Simulation summary

At the r2SCAN level, intermetallic La3RhIn5 [P-62m] shows a ⟨q_Bader⟩(La) of 1.36 e, a ⟨q_Bader⟩(Rh) of -1.20 e and a ⟨q_Bader⟩(In) of -0.58 e.

At the r2SCAN level, TbPtP [P-6m2] shows a ⟨q_Bader⟩(Tb) of 1.78 e, a ⟨q_Bader⟩(Pt) of -1.10 e and a ⟨q_Bader⟩(P) of -0.68 e.

At the r2SCAN level, the chromium nickel boride Cr3NiB6 [Amm2] shows a ⟨q_Bader⟩(Cr) of 1.07 e, a ⟨q_Bader⟩(Ni) of 0.18 e and a ⟨q_Bader⟩(B) of -0.57 e.

According to r2SCAN+rVV10, the barium yttrium manganese sulfide Ba2YMnS5 [Cmc2_1] has a ⟨q_Bader⟩(Ba) of 1.49 e, a ⟨q_Bader⟩(Y) of 2.01 e, a ⟨q_Bader⟩(Mn) of 1.21 e and a ⟨q_Bader⟩(S) of -1.24 e.